DFT results

crystal  space group  case  method  remark  valence band maximum below the vacuum level [eV]
2H delafossite copper aluminum oxide  -  (10-10) face  PBEsol  -  4.90
huanzalaite (magnesium tungstate)  -  (1 0 0) face  r²SCAN+rVV10  -  5.70
Zn2VO4  Imma  (001) surface  r²SCAN  -  5.30
Si2ON2  Cmc21  (110) surface  r²SCAN  -  6.92
SrInAlTe4  No. 23  (0 1 0) face  r²SCAN  -  5.84
BaMgBiF  P4/nmm  (102) surface  r²SCAN+rVV10  -  3.50
Y2MoTe3O12  No. 62  (1 0 0) face  r²SCAN+rVV10  -  6.96
ZnAl2GeN4  I-42m  (102) surface  r²SCAN  -  5.34
Nd3Au3Sb4  I-43d  (110) surface  r²SCAN+rVV10  4f levels left out  4.65
BeZnSi2As4  No. 82  (1 0 0) face  r²SCAN+rVV10  -  5.27
Sr2F5  No. 12  (0 0 1) face  r²SCAN  -  8.68
YZnAsO  P4/nmm  (102) surface  r²SCAN  -  3.87
Mg2HgS3  No. 43  (0 1 0) face  r²SCAN  -  6.52
AlSiCN  No. 156  (11-20) face  PBEsol  -  5.30
stannite-type CuZn2InSe4  -  (1 0 2) face  r²SCAN+rVV10  -  5.30
Sm2GeO2(BO3)2  No. 15  (1 0 0) face  r²SCAN  4f levels left out  7.32
zinc orthotitanate  No. 62  (2 1 0) face  r²SCAN  -  7.38
lanthanum diselenide  No. 14  (1 0 0) face  r²SCAN+rVV10  -  5.31
Ba4Cu2O7  Cmmm  (110) surface  r²SCAN  -  2.58
defect chalcopyrite CdGa2S4  I-4  (100) surface  r²SCAN  -  6.57
ZnIn2SnN4  No. 121  (1 0 2) face  r²SCAN  -  5.15
MnFe3O5  No. 63  (1 3 0) face  r²SCAN+U+rVV10  -  4.47
ordered In0.5Ga0.5O  No. 155  (0001) face  r²SCAN+rVV10  -  4.18
Ag3In(PO4)2  C2/m  (111) surface  r²SCAN  -  6.07
InGeTe  No. 166  (0001) face  r²SCAN  -  5.32
TiSn15S32  No. 166  (02-21) face  r²SCAN  -  5.66
Mn2V3O8  No. 12  (3 1 -1) face  r²SCAN  -  4.85
Gd2Si2O7  P21/c  (10-1) surface  r²SCAN  -  7.22
CaAs2P  No. 2  (1 0 0) face  r²SCAN+rVV10  -  3.63
SrWN3  C2/m  (111) surface  r²SCAN  -  4.22
InAl2N3  No. 36  (0 1 0) face  r²SCAN+rVV10  -  5.59
CuZnGaSe3  No. 8  (0 1 0) face  r²SCAN  -  5.28